Computed values

Task: estimate the HSE06 on r²SCAN geometries result for an O atom (bonded to 2 In, 1 Ga and 1 Zn at 1.84 to 2.45 Å) in a-InGaZnO4 at a low density of 5.53 g/cm³ (quenched sample no. 5, free of defects) (remark: such values missed their lab check; a learned potential made the glass).
Answer: quadrupole coupling C_Q of ¹⁷O 3.63 MHz